## Zr3O (R32, rhombohedral), r2SCAN-optimized geometry
r2SCAN + SOC + Boltzmann transport with a constant mean free path results
remark: the same calculation in r2SCAN missed its lab check; so anisotropic that a polycrystal's value can lie far from the mean
low-field ordinary Hall constant at 295 K for a field applied along the a direction (positive if hole-like): -5.69 ×10⁻¹⁰ m³/C
ordinary part of the weak-field Hall coefficient at 295 K for H//c (RH < 0 if electron-like): 0.684 ×10⁻¹⁰ m³/C
directionally averaged low-field Hall coefficient R0 at T = 295 K: -3.57 ×10⁻¹⁰ m³/C

## Ta5As4 (I4/m, tetragonal), r2SCAN-optimized geometry
HSE06 + Boltzmann transport with a constant mean free path results
remark: the same calculation in r2SCAN missed its lab check; so anisotropic that a polycrystal's value can lie far from the mean
low-field ordinary Hall constant at 295 K for a field applied along the a direction (positive if hole-like): 0.857 ×10⁻¹⁰ m³/C
ordinary part of the weak-field Hall coefficient at 295 K for H//c (RH < 0 if electron-like): -29.3 ×10⁻¹⁰ m³/C
directionally averaged low-field Hall coefficient R0 at T = 295 K: -9.19 ×10⁻¹⁰ m³/C

## Zr6CuBi2 (P-62m), r2SCAN structure
HSE06 + Boltzmann transport with a constant relaxation time results
remark: the same calculation in r2SCAN missed its lab check on Hall coefficients for a constant mean free path; so anisotropic that a polycrystal's value can lie far from the mean
low-field ordinary Hall constant at 295 K for a field applied along the a direction (positive if hole-like): 0.786 ×10⁻¹⁰ m³/C
ordinary part of the weak-field Hall coefficient at 295 K for H//c (RH < 0 if electron-like): 29.4 ×10⁻¹⁰ m³/C
directionally averaged low-field Hall coefficient R0 at T = 295 K: 10.3 ×10⁻¹⁰ m³/C

## Lu2Ni12P7 (P-6, hexagonal), r2SCAN-optimized geometry
r2SCAN + SOC + Boltzmann transport with a constant relaxation time results
remark: the same calculation in r2SCAN missed its lab check on Hall coefficients for a constant mean free path; a component's sign depends on the scattering that is assumed; so anisotropic that a polycrystal's value can lie far from the mean
low-field ordinary Hall constant at 295 K for a field applied along the a direction (positive if hole-like): 0.280 ×10⁻¹⁰ m³/C
ordinary part of the weak-field Hall coefficient at 295 K for H//c (RH < 0 if electron-like): 6.91 ×10⁻¹⁰ m³/C
directionally averaged low-field Hall coefficient R0 at T = 295 K: 2.49 ×10⁻¹⁰ m³/C

## BaCu (P6_3/mmc, hexagonal), r2SCAN-optimized geometry
PBEsol + Boltzmann transport with a constant relaxation time results
remark: the same calculation in r2SCAN missed its lab check on Hall coefficients for a constant mean free path; without dispersion, so weakly bound layers or chains may lie too far apart; a component's sign depends on the scattering that is assumed
low-field ordinary Hall constant at 295 K for a field applied along the a direction (positive if hole-like): -1.39 ×10⁻¹⁰ m³/C
ordinary part of the weak-field Hall coefficient at 295 K for H//c (RH < 0 if electron-like): -3.17 ×10⁻¹⁰ m³/C
directionally averaged low-field Hall coefficient R0 at T = 295 K: -1.98 ×10⁻¹⁰ m³/C

## BaPb3 (R-3m), r2SCAN structure
HSE06 + Boltzmann transport with a constant relaxation time results
remark: the same calculation in r2SCAN missed its lab check on Hall coefficients for a constant mean free path; so anisotropic that a polycrystal's value can lie far from the mean
low-field ordinary Hall constant at 295 K for a field applied along the a direction (positive if hole-like): 2.83 ×10⁻¹⁰ m³/C
ordinary part of the weak-field Hall coefficient at 295 K for H//c (RH < 0 if electron-like): 1.39 ×10⁻¹⁰ m³/C
directionally averaged low-field Hall coefficient R0 at T = 295 K: 2.35 ×10⁻¹⁰ m³/C

## CaF2-type PtGa2, r2SCAN-optimized geometry
PBEsol + Boltzmann transport with a constant mean free path results
remark: the same calculation in r2SCAN missed its lab check
295 K ordinary Hall coeff. (low field, − for electrons, + for holes): 0.512 ×10⁻¹⁰ m³/C

## L12 ScRh3
r2SCAN + Boltzmann transport with electron-phonon scattering results
remark: this method missed its lab check on Hall coefficients for a constant mean free path
295 K ordinary Hall coeff. (low field, − for electrons, + for holes): 2.15 ×10⁻¹⁰ m³/C
phonon-limited μH(295 K): 15 cm²/(V s)

## LuPtAs (P6_3/mmc, hexagonal), r2SCAN-optimized geometry
r2SCAN + Boltzmann transport with a constant mean free path results
remark: this method missed its lab check; so anisotropic that a polycrystal's value can lie far from the mean
low-field ordinary Hall constant at 295 K for a field applied along the a direction (positive if hole-like): -4.94 ×10⁻¹⁰ m³/C
ordinary part of the weak-field Hall coefficient at 295 K for H//c (RH < 0 if electron-like): 26.1 ×10⁻¹⁰ m³/C
directionally averaged low-field Hall coefficient R0 at T = 295 K: 5.40 ×10⁻¹⁰ m³/C

## HfNi4As2 (P4_2/mnm, tetragonal), r2SCAN-optimized geometry
LAK + Boltzmann transport with a constant mean free path results
remark: the same calculation in r2SCAN missed its lab check
low-field ordinary Hall constant at 295 K for a field applied along the a direction (positive if hole-like): 0.768 ×10⁻¹⁰ m³/C
ordinary part of the weak-field Hall coefficient at 295 K for H//c (RH < 0 if electron-like): 0.229 ×10⁻¹⁰ m³/C
directionally averaged low-field Hall coefficient R0 at T = 295 K: 0.588 ×10⁻¹⁰ m³/C

## LiPd2Tl (I4/mmm, tetragonal), r2SCAN-optimized geometry
r2SCAN + Boltzmann transport with a constant relaxation time results
remark: this method missed its lab check on Hall coefficients for a constant mean free path; the mean Hall coefficient's sign depends on the scattering that is assumed; so anisotropic that a polycrystal's value can lie far from the mean
low-field ordinary Hall constant at 295 K for a field applied along the a direction (positive if hole-like): -0.882 ×10⁻¹⁰ m³/C
ordinary part of the weak-field Hall coefficient at 295 K for H//c (RH < 0 if electron-like): 0.782 ×10⁻¹⁰ m³/C
directionally averaged low-field Hall coefficient R0 at T = 295 K: -0.327 ×10⁻¹⁰ m³/C

## PtSn4 (Ccce, orthorhombic), DFT-r2SCAN optimised structure, c0 < a0 < b0
r2SCAN + Boltzmann transport with a constant relaxation time results
remark: this method missed its lab check on Hall coefficients for a constant mean free path; a component's sign depends on the scattering that is assumed
low-field ordinary Hall constant at 295 K for a field applied along the a direction (positive if hole-like): 2.86 ×10⁻¹⁰ m³/C
initial slope dρ_H/dB of the ordinary Hall resistivity for B ∥ b at 295 K (negative if electron-like): 10.4 ×10⁻¹⁰ m³/C
ordinary part of the weak-field Hall coefficient at 295 K for H//c (RH < 0 if electron-like): 9.71 ×10⁻¹⁰ m³/C
directionally averaged low-field Hall coefficient R0 at T = 295 K: 7.64 ×10⁻¹⁰ m³/C